DFT results

Crystal & Space group & System & Theory & Remark & Result \\
\hline
dimagnesium silicate (Mg₂SiO₄) & P3̄m1 & started as C2/m & SevenNet-l3i5 (machine-learned potential) & - & total energy with respect to the Pnma structure 215.8 meV/atom \\
nickel monosilicide (NiSi) & F4̄3m & - & PET-OMat-S (machine-learned potential) & - & total energy with respect to the Pnma structure 717.6 meV/atom \\
β-SnS & Cmcm & - & r2SCAN+rVV10 & - & total energy with respect to the Pnma structure 20.68 meV/atom \\
manganese monoarsenide (MnAs) & P6₃/mmc & started as P63/mmc & PET-OMat-S (machine-learned potential) & - & total energy with respect to the Pnma structure 42.54 meV/atom \\
cesium lead tribromide (CsPbBr₃) & I4/mcm & - & SCAN & doubtful: it includes the strain energy of another functional's geometry & total energy with respect to the Pnma structure 8.91 meV/atom \\
barium silicide (BaSi₂) & I4/mmm & - & DFT-LDA & doubtful: it includes the strain energy of another functional's geometry & total energy with respect to the Pnma structure 203.4 meV/atom \\
potassium tantalum oxide (KTaO₃) & Pm3̄m & started as P4/mbm & GGA-PBEsol & - & total energy with respect to the Pnma structure -255.8 meV/atom \\
manganese(II) selenate (MnSeO₄) & Cmcm & - & SevenNet-l3i5 (machine-learned potential) & doubtful: it includes the strain energy of another functional's geometry & total energy with respect to the Pnma structure 0.62 meV/atom \\
tin(II) selenide (SnSe) & P6₃/mmc & - & DFT-LDA & doubtful: it includes the strain energy of another functional's geometry & total energy with respect to the Pnma structure 65.84 meV/atom \\
calcium difluoride (CaF₂) & P4₂/mnm & - & GGA-PBEsol & - & total energy with respect to the Pnma structure 22.52 meV/atom \\
thorium monosilicide (ThSi) & P6₃/mmc & started as wurtzite & MACE-MPA-0 (machine-learned potential) & - & total energy with respect to the Pnma structure 524.8 meV/atom \\
platinum monosilicide (PtSi) & P6₃/mmc & - & PET-OMAD-S (machine-learned potential) & - & total energy with respect to the Pnma structure 121.1 meV/atom \\
GeS & Fm-3m & - & DFT-LDA & - & total energy with respect to the Pnma structure 14.61 meV/atom; isotropic shear modulus μ (Hill approximation) 58.58 GPa; VRH Young's modulus 139.7 GPa; VRH Poisson's ratio 0.192; polycrystalline longitudinal elastic wave velocity vl 5.721 km s⁻¹; transverse elastic wave velocity in the polycrystal 3.531 km s⁻¹ \\
lithium ferrophosphate (LiFePO₄) & Fdd2 & - & PET-OMat-S (machine-learned potential) & - & total energy with respect to the Pnma structure 48.29 meV/atom \\
strontium tin oxide (SrSnO₃) & Imma & - & PBE+D3(BJ) & doubtful: it includes the strain energy of another functional's geometry & total energy with respect to the Pnma structure 6.65 meV/atom \\
caesium lead iodide (CsPbI₃) & Amm2 & - & GGA-PBE & doubtful: it includes the strain energy of another functional's geometry & total energy with respect to the Pnma structure 16.73 meV/atom \\
iridium monosilicide (IrSi) & P6₃mc & - & WC & doubtful: it includes the strain energy of another functional's geometry & total energy with respect to the Pnma structure 661.9 meV/atom \\
titania(B) & C2/m & - & GGA-PBEsol & - & total energy with respect to the Pnma structure -53.25 meV/atom \\
calcium dihydride (CaH₂) & P4₂/mnm & - & GGA-PBEsol & - & total energy with respect to the Pnma structure 157.5 meV/atom \\
CoP & P-6m2 & - & PET-OMat-S (machine-learned potential) & - & total energy with respect to the Pnma structure 257.2 meV/atom \\
zinc-blende mercury oxide & - & - & PBE+D3(BJ) & doubtful & total energy with respect to the Pnma structure 128.8 meV/atom \\
BaCl2 & P-3m1 & - & PET-MAD-S 1.6+D3(BJ) (machine-learned potential) & - & total energy with respect to the Pnma structure 167.4 meV/atom \\
germanium(II) fluoride (GeF₂) & P4₂/mnm & - & GGA-PBE & doubtful: it includes the strain energy of another functional's geometry & total energy with respect to the Pnma structure 119.5 meV/atom \\
perovskite sodium metaantimonate & - & started as Pna21 & GGA-PBEsol & - & total energy with respect to the Pnma structure 0.00 meV/atom \\